Calculated properties

At the HSE06 hybrid DFT level, Na2Ag3F4Br (space group Cm) shows a harmonic average of the effective mass of holes over crystal directions of 1.645 m_e.
According to rVV10, trigonal Sn3SeS5 (space group P3m1) has a harmonic average of the effective mass of holes over crystal directions of 0.593 m_e, a G_Hill of 20.04 GPa, a Young's modulus (Voigt–Reuss–Hill average) of 50.74 GPa, a second-order elastic constant C11 of 110.7 GPa and a second-order elastic constant C12 of 32.41 GPa.
According to optPBE-vdW, rhombohedral CdZnAl4O8 (space group R3m) (remark: doubtful) has a harmonic average of the effective mass of holes over crystal directions of 2.150 m_e.
According to r2SCAN+D3(BJ)-ATM, orthorhombic Zr3As2O3 (space group Cmcm) has a harmonic average of the effective mass of holes over crystal directions of 0.672 m_e.
According to DFT-LDA, MgPb2Se3 (space group P-3m1) (+2.4% biaxial strain in the (0001) plane) (remark: doubtful: the gap is so narrow that the bands may be inverted) has a harmonic average of the effective mass of holes over crystal directions of 0.141 m_e.
According to r2SCAN meta-GGA, rhombohedral Mg3Sn2Se5 (space group R-3m) has a harmonic average of the effective mass of holes over crystal directions of 0.320 m_e.
According to r2SCAN+D3(BJ), trigonal Zn6Se5S (space group P31m) has a harmonic average of the effective mass of holes over crystal directions of 0.364 m_e, a frequency of the highest optical mode at Γ in the computed cell of 307.6 cm⁻¹ and an alloy formation enthalpy from the P63mc parent compounds ZnS and ZnSe of 3.128 meV/atom.
At the r2SCAN meta-GGA level, Mg2Cd2SeTe3 (space group Fmm2) shows a harmonic average of the effective mass of holes over crystal directions of 0.395 m_e, a G_Hill of 14.56 GPa, a Young's modulus (Voigt–Reuss–Hill average) of 39.14 GPa, a Poisson's ratio from the Hill-averaged bulk and shear moduli of 0.344 and a polycrystalline P-wave velocity of 3.614 km/s.
According to r2SCAN meta-GGA, K2Mg2AsP (space group P4mm) (1 + 1 superlattice) (remark: doubtful) has a harmonic average of the effective mass of holes over crystal directions of 0.727 m_e.
According to r2SCAN+D3(BJ), orthorhombic BeZnBr4 (space group I222) (remark: doubtful) has a harmonic average of the effective mass of holes over crystal directions of 0.999 m_e.
According to DFT (PBEsol), Ba3In2As4 (space group C2/c) has a harmonic average of the effective mass of holes over crystal directions of 0.255 m_e, a G_Hill of 19.78 GPa, a Young's modulus (Voigt–Reuss–Hill average) of 50.86 GPa, a frequency of the highest optical mode at Γ in the computed cell of 206.2 cm⁻¹, a Poisson's ratio from the Hill-averaged bulk and shear moduli of 0.286 and a polycrystalline P-wave velocity of 3.454 km/s.
According to MS1, rhombohedral Rb2AuH (space group R-3m) has a harmonic average of the effective mass of holes over crystal directions of 0.903 m_e.
According to rVV10, trigonal Cd2Al2S2Se3 (space group P-3m1) has a harmonic average of the effective mass of holes over crystal directions of 0.378 m_e, a G_Hill of 19.30 GPa, a Young's modulus (Voigt–Reuss–Hill average) of 50.14 GPa, a second-order elastic constant C11 of 86.99 GPa and a second-order elastic constant C12 of 35.87 GPa.
According to DFT (PBEsol), monoclinic Rb2CaThTe4 (space group P2/m) has a harmonic average of the effective mass of holes over crystal directions of 0.520 m_e, a G_Hill of 14.81 GPa, a Young's modulus (Voigt–Reuss–Hill average) of 37.47 GPa, a Poisson's ratio from the Hill-averaged bulk and shear moduli of 0.265 and a polycrystalline P-wave velocity of 2.983 km/s.
According to DFT-LDA, tetragonal Sr4AsBiO (space group I4mm) (remark: doubtful) has a harmonic average of the effective mass of holes over crystal directions of 0.235 m_e.
According to r2SCAN meta-GGA, Ag2ZnSiTe4 (space group I-42m) has a harmonic average of the effective mass of holes over crystal directions of 0.187 m_e and a frequency of the highest optical mode at Γ in the computed cell of 343.5 cm⁻¹.